At the rev-vdW-DF2 level, C2H4 adsorbed on Ir(111) precovered with 3.9 CH3C per nm² (1.03 nm² cell) shows a q_Bader(ads) of -0.18 e, a ΔWF on adsorption of -0.13 eV and a wavenumber of the stiffest harmonic adsorbate mode of 3024 cm⁻¹.

According to rev-vdW-DF2, MoO(OH)I2 adsorbed on Mo(321) (remark: a bond is so stretched that an adsorbate may be little more than its pieces; some starts fell apart, so it may be short-lived) has a q_Bader(ads) of -1.69 e, a change in work function due to adsorption of one adsorbate per 1.11 nm² of -0.03 eV and a wavenumber of the stiffest harmonic adsorbate mode of 3490 cm⁻¹.

At the rev-vdW-DF2 level, HCOO adsorbed on the Rh(111) surface precovered with 6.0 × 10^14 CO/cm² (surface cell area 1.01 nm²) shows a q_Bader(ads) of -0.44 e, a ΔWF on adsorption of -0.38 eV and a wavenumber of the stiffest harmonic adsorbate mode of 2977 cm⁻¹.

At the rev-vdW-DF2 level, Ru(10-11) slab with adsorbed cyclo[C(C(CH)(CH₃))CHCHC(CH₂)CHCH] shows a q_Bader(ads) of -0.90 e, a change in work function due to adsorption of one adsorbate per 1.59 nm² of -0.79 eV and a wavenumber of the stiffest harmonic adsorbate mode of 3088 cm⁻¹.

According to r2SCAN+rVV10, SF₆ on hydroxyl-covered monoclinic HfO₂ (-111) with μ1-OH, bridging OH and H₂O densities of 2.3, 2.3 and 2.3 nm⁻², respectively (undissociated, 0.76 molecules/nm²) has a total Bader charge summed over the adsorbate atoms, net of nuclear charge of -0.03 e and a vacuum level shift upon adsorption of -0.11 eV.

According to r2SCAN+rVV10, atomic Cl adsorbed on bare Ge(111), with adatoms and rest atoms (2×2) (coverage 0.60 per nm²) (remark: the gap nearly closes, so it's sensitive to the cell and method) has a total Bader charge summed over the adsorbate atoms, net of nuclear charge of -0.58 e, a vacuum level shift upon adsorption of 0.14 eV and an unsigned net spin moment of the adsorbate by Hirshfeld population analysis of 0.00 Bohr magnetons.

At the rev-vdW-DF2 level, Ru(PF₃)₄/RuSi(110) (CsCl-type, Ru/Si-terminated) shows a q_Bader(ads) of -0.54 e, a change in work function due to adsorption of one adsorbate per 1.7 nm² of 0.42 eV and a wavenumber of the stiffest harmonic adsorbate mode of 871 cm⁻¹.

According to r2SCAN+rVV10, SiH2(NMe2)2 adsorbed on amorphous SiO2 with 4.1 OH per nm² (coverage 0.69 per nm², intact) (remark: one small patch, and a learned potential made the glass; the surface is metastable, as it has a lower form) has a total Bader charge summed over the adsorbate atoms, net of nuclear charge of 0.13 e and a vacuum level shift upon adsorption of -0.22 eV.

At the r2SCAN+rVV10 level, adsorbed NF₃ on a fluorinated monoclinic ZrO₂ (-111) surface carrying 18.0 F atoms per nm² (undissociated, 0.75 molecules/nm²) (remark: the surface is metastable, as it has a lower form) shows a total Bader charge summed over the adsorbate atoms, net of nuclear charge of 0.01 e and a vacuum level shift upon adsorption of -0.12 eV.

At the r2SCAN+rVV10 level, (1,5-cyclooctadiene)(ethylcyclopentadienyl)iridium adsorbed on hydroxylated α-Al2O3(0001), with 15.3 bridging OH per nm² (undissociated, 0.73 molecules/nm²) shows a total Bader charge summed over the adsorbate atoms, net of nuclear charge of 0.01 e and a vacuum level shift upon adsorption of 0.50 eV.

According to r2SCAN+rVV10, Hf(MeCp)2Me(OMe) adsorbed on TiN(111), with a full layer of O in the places of the next N (undissociated, 0.68 molecules/nm²) (remark: an idealized termination; a bond of the surface opens) has a total Bader charge summed over the adsorbate atoms, net of nuclear charge of 0.21 e and an adsorbate-induced work-function shift, Δφ of -2.00 eV.

According to rev-vdW-DF2, atomic O adsorbed on Si-terminated CoSi2(111) precovered with 5.4 SiCl per nm² (1.12 nm² cell) has a q_Bader(ads) of -1.34 e, a ΔWF on adsorption of 0.08 eV and a wavenumber of the stiffest harmonic adsorbate mode of 729 cm⁻¹.